Simulation summary

With LDA, we obtain for TiCr5Ga2 in P-4m2 (-1.5% uniaxial strain along [100]) a N(E) within ~0.2 eV of E_F of 0.708 states/eV per atom.